Computed values

O at the coincidence interface of Ru(0001) with O-terminated α-quartz SiO2(0001), most stable site, solute coverage 1 atom per 0.82 nm², 13:4 coincidence cell, 13.9° rotation, SiO₂ strained -0.9% and -0.9% | DFT (r2SCAN) (remark: an idealized interface, with no sites tried inside the SiO2) | shortest O-Ru distance from the solute: 1.95 Å | shortest O-O distance from the solute: 2.53 Å | Bader charge of the O solute: -0.86 e | Voronoi volume of the O solute: 13.5 Å³